Calculated properties

| compound | space group | system | theory | remark | result |
|---|---|---|---|---|---|
| Bi₃NbO₇ | C222₁, No. 20 | +1.6% biaxial strain in the (010) plane | DFT (r2SCAN) | - | directionally averaged hole effective mass (harmonic mean) 1.469 m_0; total energy per atom referenced to zero strain 4.753 meV per atom; avg. in-plane stress (+ = tension) 3.361 GPa |
| N-Nb₂O₅ | - | -3.6% biaxial strain in the (001) plane | BEEF-vdW | - | directionally averaged hole effective mass (harmonic mean) 8.754 m_0 |
| Li₂MgPbS₄ | I4̄, No. 82 | - | BLYP | - | directionally averaged hole effective mass (harmonic mean) 0.673 m_0 |
| C7H7NO2S4 | P21/c | at 1 GPa | r²SCAN+D4 | doubtful | directionally averaged hole effective mass (harmonic mean) 4.621 m_0 |
| AuCl₃ | P2₁/c, No. 14 | +2% biaxial strain in the (001) plane | DFT-LDA | doubtful | directionally averaged hole effective mass (harmonic mean) 2.125 m_0 |
| PbLaFeSnO₆ | Pc, No. 7 | - | DFT (r2SCAN) | not the ground state; doubtful | directionally averaged hole effective mass (harmonic mean) 1.451 m_0 |
| Bi₂Sb₂Se₃Te₃ | P2/m, No. 10 | - | HSE06+D3(BJ) | doubtful: the gap is so narrow that the bands may be inverted | directionally averaged hole effective mass (harmonic mean) 0.106 m_0 |
| RbLi2BiCl6 | R-3 | - | DFT (r2SCAN) | - | directionally averaged hole effective mass (harmonic mean) 3.622 m_0 |
| Hf2TiSiO8 | P2/m | at 9 GPa | GLLB-SC | - | directionally averaged hole effective mass (harmonic mean) 1.785 m_0 |
| PbZn₃Se₄ | R3m, No. 160 | - | DFT (PBEsol) | - | directionally averaged hole effective mass (harmonic mean) 0.486 m_0 |
| Sc₂Ge₂O₇ | C2/c, No. 15 | on the lattice of Al2Ge2O7 | mBJ | doubtful | directionally averaged hole effective mass (harmonic mean) 3.304 m_0 |
| ε-Bi2O3 | Pccn | -3.6% biaxial strain in the (001) plane | DFT (PBEsol) | - | directionally averaged hole effective mass (harmonic mean) 0.687 m_0; total energy per atom referenced to zero strain 15.65 meV per atom; avg. in-plane stress (+ = tension) -3.878 GPa |